First-principles data

Crystal  Case  Functional  Remark  Binding energy (positive if bound) relative to 2 separate atoms of interstitial F 4.0 Å into the amorphous HfO2 (Fermi level at the VBM of amorphous InGa3Zn2O8) [eV]
oxygen vacancy with 2 incorporated fluorine atoms near the interface of amorphous HfO₂ on amorphous InGa₃Zn₂O₈  0.1 Å into the amorphous HfO2 from interface 2  HSE06 hybrid DFT  one site in one model; the defect moves or rebonds away from this site; a lower structure may be missing; includes a wider rearrangement of the stack; not checked against measurements  -1.81